PtNiSi (space group No. 216) | PBEsol | ΔH$_{f}$ -0.20 eV/atom
Mg4Zn3O7 (space group R3m) | PBEsol | ΔH$_{f}$ -2.21 eV/atom
B1 CdTe | PBE | ΔH$_{f}$ -0.28 eV/atom; vs experimental value: CdTe (F-43m): formation enthalpy = -103 kJ/mol (298 K)
cubic perovskite PbSnO$_{3}$ (space group No. 221), Pmmm prior to relaxation | MACE-MPA-0 (machine-learned potential) | ΔH$_{f}$ -1.50 eV/atom
WMo$_{2}$VSO$_{7}$ (space group No. 8) | PBE+D3(BJ) | ΔH$_{f}$ -1.78 eV/atom
Co$_{2}$Li$_{11}$ (space group No. 217) | PBEsol (remark: not the ground state) | ΔH$_{f}$ 0.24 eV/atom
ScInGa$_{2}$Se$_{6}$ (space group No. 164) | LDA (remark: doubtful: it includes the strain energy of another functional's geometry) | ΔH$_{f}$ -0.71 eV/atom
Ge$_{5}$Si$_{3}$C$_{2}$ (space group No. 8) | LDA (remark: doubtful: it includes the strain energy of another functional's geometry) | ΔH$_{f}$ 0.34 eV/atom
Sr$_{2}$PbSnO$_{6}$ (space group No. 225) | PBEsol | ΔH$_{f}$ -1.98 eV/atom
HfZrSi2O8 (space group C222) | r²SCAN (remark: doubtful: it includes the strain energy of another functional's geometry) | ΔH$_{f}$ -3.16 eV/atom
AgCu$_{5}$Pb$_{2}$ (space group No. 38) | PBE | ΔH$_{f}$ 0.18 eV/atom
Ta$_{2}$W$_{3}$ (space group No. 12) | PET-OMat-S (machine-learned potential) | ΔH$_{f}$ -0.07 eV/atom